First-principles data

We ran r2SCAN on H interstitial in 3:2:1 (In:Ga:Zn) amorphous In-Ga-Zn oxide (in charge state -1, bonded as H–O(Ga)(In)2 with O–Ga 2.04 Å and O–In 2.23, 2.32 Å, next O 2.55 Å from H) (remark: a learned potential made the glass; this method's wavenumbers just missed their lab check) and found that its calculated harmonic O-H stretch frequency is 3689 cm⁻¹, its O–H bond distance is 0.969 Å and its q_Bader(H) is 0.57 e.
When an O atom (bonded to 2 Si at 1.62 to 1.64 Å with an angle of 136°; 2.9 Å from the defect's centre; 6.3 Å into the amorphous SiO2 from the interface) at an O vacancy with added NH (charge 0; 6.3 Å into the amorphous SiO2 from the interface) in a stack of amorphous InGaZnO4 capped with amorphous SiO2 (model no. 2) is calculated with HSE06 ΔSCF (remark: atoms' shifts narrowly missed their lab check; one small model of the interface; includes this model's interface dipole), the oxygen 1s binding energy minus its average over the interior of the amorphous InGaZnO4 lacking the defect is 1.79 eV.